DFT results

O_As near the Al2O3/As-terminated In0.5Ga0.5As(001) interface, 7.3 Å into the In0.5Ga0.5As from interface 1, the upper As-terminated (001) face of In0.5Ga0.5As against Al2O3, at a site bonded to 2 Ga + 2 In
functional: TASK
remark: one site in one model; the same calculation in HSE06 missed its lab check
trap energy ET − EV for the +1/-1 transition, with respect to the In0.5Ga0.5As valence band: 0.48 eV